Simulation summary

With rev-vdW-DF2, we obtain for substitutional I at a top-layer Si site of Ni/Si-terminated NiSi(010) (I relaxes to an off-site position, axes chosen so that b < a < c) a height of I relative to the top atomic plane of the clean surface of 1.74 Å, an off-center displacement of I of 1.91 Å, a nearest I–Ni separation of 2.51 Å, an I Bader charge of -0.26 e and a maximal displacement magnitude among host atoms of 0.11 Å.

With rev-vdW-DF2, we obtain for a substitutional I atom in the top layer of W(110) (I does not stay on-site when relaxed) a height of I relative to the top atomic plane of the clean surface of 1.74 Å, an off-center displacement of I of 2.01 Å, a nearest I–W separation of 2.84 Å, an I Bader charge of -0.39 e and a maximal displacement magnitude among host atoms of 0.09 Å.